First-principles data

scalar-relativistic r2SCAN gives a neutral H atom interacting with a neutral As atom in vacuum (lowest electronic state found, unrestricted calculation) an expectation value of the S² operator with the atoms 1.2 Å apart of 2.01 and an expectation value of the S² operator with the atoms 1.3 Å apart of 2.01.

scalar-relativistic r2SCAN predicts that a neutral I atom interacting with a neutral Xe atom in vacuum (lowest electronic state found, unrestricted calculation) has an expectation value of the S² operator with the atoms 1.4 Å apart of 0.75, an expectation value of the S² operator with the atoms 1.5 Å apart of 0.75, an expectation value of the S² operator with the atoms 1.6 Å apart of 0.75, an expectation value of the S² operator with the atoms 1.8 Å apart of 0.75, an expectation value of the S² operator with the atoms 2 Å apart of 0.75 and an expectation value of the S² operator with the atoms 2.2 Å apart of 0.75.

scalar-relativistic r2SCAN predicts that a neutral Kr atom interacting with a neutral Au atom in vacuum (lowest electronic state found, unrestricted calculation) has an expectation value of the S² operator with the atoms 1.4 Å apart of 0.75, an expectation value of the S² operator with the atoms 1.5 Å apart of 0.76, an expectation value of the S² operator with the atoms 1.6 Å apart of 0.76, an expectation value of the S² operator with the atoms 1.8 Å apart of 0.76, an expectation value of the S² operator with the atoms 2 Å apart of 0.76 and an expectation value of the S² operator with the atoms 2.2 Å apart of 0.76.

scalar-relativistic r2SCAN gives a neutral B atom interacting with a neutral La atom in vacuum (lowest electronic state found, unrestricted calculation) an expectation value of the S² operator with the atoms 1 Å apart of 0.00, an expectation value of the S² operator with the atoms 1.1 Å apart of 0.00, an expectation value of the S² operator with the atoms 1.2 Å apart of 0.00, an expectation value of the S² operator with the atoms 1.3 Å apart of 0.00, an expectation value of the S² operator with the atoms 1.4 Å apart of 0.00 and an expectation value of the S² operator with the atoms 1.5 Å apart of 0.00.

scalar-relativistic r2SCAN predicts that an isolated pair of neutral Be and Ta atoms (lowest electronic state found, spin-unrestricted) has an expectation value of the S² operator with the atoms 1 Å apart of 0.78, an expectation value of the S² operator with the atoms 1.1 Å apart of 0.80, an expectation value of the S² operator with the atoms 1.2 Å apart of 0.82, an expectation value of the S² operator with the atoms 1.3 Å apart of 0.84, an expectation value of the S² operator with the atoms 1.4 Å apart of 0.76 and an expectation value of the S² operator with the atoms 1.5 Å apart of 0.77.

scalar-relativistic r2SCAN predicts that a neutral Ru atom interacting with a neutral W atom in vacuum (lowest electronic state found, unrestricted calculation) has an expectation value of the S² operator with the atoms 1.4 Å apart of 2.01, an expectation value of the S² operator with the atoms 1.5 Å apart of 2.01, an expectation value of the S² operator with the atoms 1.6 Å apart of 2.02, an expectation value of the S² operator with the atoms 1.8 Å apart of 2.10 and an expectation value of the S² operator with the atoms 2 Å apart of 2.18.

scalar-relativistic r2SCAN predicts that an isolated pair of neutral Ag and Bi atoms (lowest electronic state found, spin-unrestricted) has an expectation value of the S² operator with the atoms 0.4 Å apart of 0.00, an expectation value of the S² operator with the atoms 0.45 Å apart of 0.00, an expectation value of the S² operator with the atoms 0.5 Å apart of 0.00, an expectation value of the S² operator with the atoms 0.6 Å apart of 2.03, an expectation value of the S² operator with the atoms 0.7 Å apart of 0.00 and an expectation value of the S² operator with the atoms 0.8 Å apart of 0.00.

scalar-relativistic r2SCAN gives a neutral Rh atom interacting with a neutral Pb atom in vacuum (lowest electronic state found, unrestricted calculation) an expectation value of the S² operator with the atoms 0.4 Å apart of 0.76, an expectation value of the S² operator with the atoms 0.45 Å apart of 0.75, an expectation value of the S² operator with the atoms 0.5 Å apart of 1.75, an expectation value of the S² operator with the atoms 0.6 Å apart of 0.75, an expectation value of the S² operator with the atoms 0.7 Å apart of 0.76 and an expectation value of the S² operator with the atoms 0.8 Å apart of 0.76.

scalar-relativistic r2SCAN gives a neutral N atom interacting with a neutral Pb atom in vacuum (lowest electronic state found, unrestricted calculation) an expectation value of the S² operator with the atoms 0.5 Å apart of 0.76, an expectation value of the S² operator with the atoms 0.6 Å apart of 0.76, an expectation value of the S² operator with the atoms 0.7 Å apart of 0.75, an expectation value of the S² operator with the atoms 0.8 Å apart of 0.75, an expectation value of the S² operator with the atoms 0.9 Å apart of 0.75 and an expectation value of the S² operator with the atoms 1 Å apart of 0.75.

scalar-relativistic r2SCAN predicts that a neutral Ne atom interacting with a neutral Pt atom in vacuum (lowest electronic state found, unrestricted calculation) has an expectation value of the S² operator with the atoms 2 Å apart of 2.00, an expectation value of the S² operator with the atoms 2.2 Å apart of 2.00, an expectation value of the S² operator with the atoms 2.4 Å apart of 2.00, an expectation value of the S² operator with the atoms 2.6 Å apart of 2.00 and an expectation value of the S² operator with the atoms 2.8 Å apart of 2.00.

scalar-relativistic r2SCAN predicts that an isolated pair of neutral Cu and As atoms (lowest electronic state found, spin-unrestricted) has an expectation value of the S² operator with the atoms 0.25 Å apart of 0.00, an expectation value of the S² operator with the atoms 0.3 Å apart of 0.00, an expectation value of the S² operator with the atoms 0.35 Å apart of 2.00, an expectation value of the S² operator with the atoms 0.4 Å apart of 2.00, an expectation value of the S² operator with the atoms 0.45 Å apart of 6.00 and an expectation value of the S² operator with the atoms 0.5 Å apart of 0.00.

scalar-relativistic r2SCAN predicts that an isolated pair of neutral Al and Sn atoms (lowest electronic state found, spin-unrestricted) (remark: the basis may hold a barely bound electron too tightly) has an expectation value of the S² operator with the atoms 0.4 Å apart of 0.75.

scalar-relativistic r2SCAN predicts that a neutral Si atom interacting with a neutral Sn atom in vacuum (lowest electronic state found, unrestricted calculation) has an expectation value of the S² operator with the atoms 0.25 Å apart of 0.00, an expectation value of the S² operator with the atoms 0.3 Å apart of 2.01, an expectation value of the S² operator with the atoms 0.35 Å apart of 2.01, an expectation value of the S² operator with the atoms 0.4 Å apart of 2.01, an expectation value of the S² operator with the atoms 0.5 Å apart of 2.00 and an expectation value of the S² operator with the atoms 0.6 Å apart of 2.00.

scalar-relativistic r2SCAN gives a neutral As atom interacting with a neutral I atom in vacuum (lowest electronic state found, unrestricted calculation) an expectation value of the S² operator with the atoms 2.2 Å apart of 2.01 and an expectation value of the S² operator with the atoms 2.4 Å apart of 2.01.

scalar-relativistic r2SCAN gives a neutral Ar atom interacting with a neutral Rb atom in vacuum (lowest electronic state found, unrestricted calculation) an expectation value of the S² operator with the atoms 1.1 Å apart of 3.75, an expectation value of the S² operator with the atoms 1.2 Å apart of 0.76, an expectation value of the S² operator with the atoms 1.3 Å apart of 0.97, an expectation value of the S² operator with the atoms 1.4 Å apart of 0.75, an expectation value of the S² operator with the atoms 1.5 Å apart of 0.75 and an expectation value of the S² operator with the atoms 1.6 Å apart of 0.75.

scalar-relativistic r2SCAN predicts that an isolated pair of neutral In and Tl atoms (lowest electronic state found, spin-unrestricted) has an expectation value of the S² operator with the atoms 2.6 Å apart of 2.01.

scalar-relativistic r2SCAN gives a neutral Mo atom interacting with a neutral Au atom in vacuum (lowest electronic state found, unrestricted calculation) an expectation value of the S² operator with the atoms 1.4 Å apart of 3.76, an expectation value of the S² operator with the atoms 1.5 Å apart of 8.76, an expectation value of the S² operator with the atoms 1.6 Å apart of 8.77, an expectation value of the S² operator with the atoms 1.8 Å apart of 8.77, an expectation value of the S² operator with the atoms 2 Å apart of 8.77 and an expectation value of the S² operator with the atoms 2.2 Å apart of 8.78.

scalar-relativistic r2SCAN gives an isolated pair of neutral B and Br atoms (lowest electronic state found, spin-unrestricted) an expectation value of the S² operator with the atoms 0.125 Å apart of 2.00, an expectation value of the S² operator with the atoms 0.15 Å apart of 2.01, an expectation value of the S² operator with the atoms 0.2 Å apart of 2.01, an expectation value of the S² operator with the atoms 0.25 Å apart of 2.01, an expectation value of the S² operator with the atoms 0.3 Å apart of 2.01 and an expectation value of the S² operator with the atoms 0.35 Å apart of 2.00.

scalar-relativistic r2SCAN predicts that an isolated pair of neutral He and Rh atoms (lowest electronic state found, spin-unrestricted) has an expectation value of the S² operator with the atoms 2.2 Å apart of 3.75, an expectation value of the S² operator with the atoms 2.4 Å apart of 3.75, an expectation value of the S² operator with the atoms 2.6 Å apart of 3.75 and an expectation value of the S² operator with the atoms 2.8 Å apart of 3.75.

scalar-relativistic r2SCAN predicts that a neutral Ca atom interacting with a neutral Sr atom in vacuum (lowest electronic state found, unrestricted calculation) has an expectation value of the S² operator with the atoms 3.25 Å apart of 1.17, an expectation value of the S² operator with the atoms 3.5 Å apart of 1.18, an expectation value of the S² operator with the atoms 3.75 Å apart of 0.07 and an expectation value of the S² operator with the atoms 4 Å apart of 0.00.

scalar-relativistic r2SCAN gives a neutral Cr atom interacting with a neutral Lu atom in vacuum (lowest electronic state found, unrestricted calculation) an expectation value of the S² operator with the atoms 0.7 Å apart of 0.75, an expectation value of the S² operator with the atoms 0.8 Å apart of 0.75, an expectation value of the S² operator with the atoms 0.9 Å apart of 0.75, an expectation value of the S² operator with the atoms 1 Å apart of 0.76, an expectation value of the S² operator with the atoms 1.1 Å apart of 0.76 and an expectation value of the S² operator with the atoms 1.2 Å apart of 0.75.

scalar-relativistic r2SCAN gives an isolated pair of neutral Sn and Tl atoms (lowest electronic state found, spin-unrestricted) an expectation value of the S² operator with the atoms 0.4 Å apart of 0.77, an expectation value of the S² operator with the atoms 0.45 Å apart of 0.76, an expectation value of the S² operator with the atoms 0.5 Å apart of 0.75, an expectation value of the S² operator with the atoms 0.6 Å apart of 1.77, an expectation value of the S² operator with the atoms 0.7 Å apart of 0.76 and an expectation value of the S² operator with the atoms 0.8 Å apart of 0.75.

scalar-relativistic r2SCAN predicts that a neutral Sb atom interacting with a neutral Cs atom in vacuum (lowest electronic state found, unrestricted calculation) has an expectation value of the S² operator with the atoms 0.35 Å apart of 0.00, an expectation value of the S² operator with the atoms 0.4 Å apart of 0.84, an expectation value of the S² operator with the atoms 0.45 Å apart of 0.00, an expectation value of the S² operator with the atoms 0.5 Å apart of 0.00, an expectation value of the S² operator with the atoms 0.6 Å apart of 1.00 and an expectation value of the S² operator with the atoms 0.7 Å apart of 2.01.

scalar-relativistic r2SCAN gives a free pair of neutral boron atoms (lowest electronic state found, unrestricted calculation) an expectation value of the S² operator with the atoms 0.6 Å apart of 0.00, an expectation value of the S² operator with the atoms 0.7 Å apart of 0.00, an expectation value of the S² operator with the atoms 0.8 Å apart of 0.00, an expectation value of the S² operator with the atoms 0.9 Å apart of 0.00, an expectation value of the S² operator with the atoms 1 Å apart of 6.00 and an expectation value of the S² operator with the atoms 1.1 Å apart of 6.00.